Computed values

free-standing (001) slab of polar orthorhombic (Pca21) ZrO2 with 6 cation layers, polar c axis, 1×2 cell, 2 OH⁻ on the P+ face and 2 H⁺ on the P− face, 2 Y_Zr + 1 V_O per 53 Å² cell, Y in the outermost cation layer of the P− face
functional: PBEsol on r2SCAN+rVV10 geometries
remark: not checked against measurements; includes a lasting rearrangement of the host; sensitive to the arrangement of H
ΔE_vac(doped) − ΔE_vac(undoped) with ΔE_vac taken as positive minus negative polar face: -0.78 eV